DFT results

According to r2SCAN meta-GGA, orthorhombic Zr<sub>5</sub>Ga<sub>2</sub>Bi<sub>2</sub> (Cmce, #64) has a plasma frequency of 2.27 eV, an rms Fermi velocity ⟨v_F²⟩^(1/2) of 2.52 ×10⁵ m/s, a product of electrical resistivity ρ and carrier mean free path λ of 25.4 ×10⁻¹⁶ Ω m², a plasma frequency along the direction where it is lowest of 1.93 eV, an ω<sub>p</sub>,max of 2.60 eV and a figure of merit ρλ along the optimal transport axis of 19.7 ×10⁻¹⁶ Ω m². At the r2SCAN+U level, rhombohedral CoFe<sub>3</sub>Cr<sub>2</sub>(PO<sub>4</sub>)<sub>6</sub> (R3, #146) shows a n(P 3p) per atom summed over filled states of 1.0, a centre of gravity of the occupied P 3p states with respect to the top of the valence band of -5.21 eV, a n(O 2p) per atom summed over filled states of 5.1 and a centre of gravity of the occupied O 2p states with respect to the top of the valence band of -2.99 eV. According to r2SCAN meta-GGA, tetragonal Sc<sub>2</sub>ZrGa<sub>2</sub> (P4/mbm, #127) has a magnetization M of 0.39 μ_B/atom. According to r2SCAN+U, monoclinic BaCu<sub>2</sub>F<sub>6</sub> (C2/m, #12) has a largest sphere-integrated spin magnetic moment of 0.81 μ_B.